Computed values

According to LAK on r2SCAN geometries, amorphous InGaZnO_x (In/Ga/Zn molar ratio 3/1/1) (undefected) (remark: such values missed their lab check, which had only other elements; a learned potential made the glass) has a mean absolute ¹¹⁵In quadrupolar coupling constant C_Q averaged over 4 quenched samples of 197 MHz, a lowest per-sample mean magnitude of the ¹¹⁵In nuclear quadrupole coupling constant C_Q across 4 quenched samples of 184 MHz, a largest site-averaged ¹¹⁵In C_Q magnitude among 4 quenched models of 205 MHz and a scatter (1σ) of the mean size of the quadrupole coupling C_Q of ¹¹⁵In (over 4 quenched samples) of 10 MHz.
At the harmonic transition-state theory on rev-vdW-DF2 level, the reaction CH3CC* → CH3C* + C* on Ru(10-11) (remark: this method missed its lab check on barriers) shows a log10 of the forward rate constant in s⁻¹ at 200 °C of 7.5, a log10 of the forward rate constant in s⁻¹ at 300 °C of 8.5, a log10 of the forward rate constant in s⁻¹ at 400 °C of 9.3 and a log₁₀(k_−1/s⁻¹), reverse step, per site with θ = 1 for each reacting adsorbate, T = 300 °C of 0.3.